According to hybrid DFT (HSE06), H in an interstitial position in sphalerite-type cadmium telluride has a metastable (0/-) CTL above the VBM of 0.88 eV and a metastable (0/-) CTL below the CBM of 0.63 eV.
At the r2SCAN with HSE06 band edges level, Ta on Ca's site in CaTa2O(P4O13)(P2O7) (C2/m) (remark: further charges may be stable) shows an emission FWHM at room temperature for hole capture in charge state +2 of 0.78 eV.